* vysotskite (PdS) [P42/m]: r²SCAN computed band gap 0.1 eV; vs observed: band gap = 1.6 eV (approximate, n-type)
* half-Heusler ScPtSb [F-43m]: r2SCANh computed smallest direct gap 1.650 eV
* silicon diselenide (SiSe2) [P63/mmc]: PBE+D3(BJ) density 5.217 g/cm³, mean distance to the nearest neighbour 2.548 Å, lattice constant a 3.468 Å, lattice constant c 11.37 Å, shortest distance from Si to another atom 2.548 Å; vs observed: SiSe2 (Ibam): density = 3.65 g/cm³
* WMo3S3Te5 [Pm], pressure: 1 GPa: rev-vdW-DF2 volume 22 Å³/atom
* BST50 (BaSrTi2O6) [Fm-3m]: SevenNet-l3i5+D3(BJ) (machine-learned potential) volume 12 Å³/atom
* PtNiTe2 [P-3m1], uniaxial strain ∥ [1-100]: -1.5%: LDA density of states within about 0.2 eV of the Fermi level 0.635 states/eV per atom
* Ag3Zn3CdSn [Pmm2]: GGA-PBEsol (remark: doubtful) density of states within about 0.2 eV of the Fermi level 0.277 states/eV per atom
* Au2Ga5 [I4/mmm], pressure: 8 GPa: TPSS computed band gap 0.0 eV
* GaAl3As4 [Cm], under +1.5% shear between [001] and [010]: r²SCAN mean distance to the nearest neighbour 2.450 Å, shortest distance from As to its first shell of neighbours 2.448 Å, longest distance from As to its first shell of neighbours 2.467 Å
* tetragonal tungsten(VI) oxide [P4/ncc], (001) plane strained biaxially by +3.6%, remaining dimensions unchanged: GGA-PBEsol energy relative to the unstrained cell 26.76 meV/atom, mean in-plane stress, positive in tension 11.85 GPa
* V6BiSb [P-6m2], (11-20) in-plane biaxial strain of +1%: GGA-PBE density of states within about 0.2 eV of the Fermi level 0.825 states/eV per atom, energy relative to the unstrained cell 1.069 meV/atom, mean in-plane stress, positive in tension 2.239 GPa
* LaCo3Ni2In [P63/mmc]: GGA-PBE lattice constant a 4.917 Å, lattice constant c 20.34 Å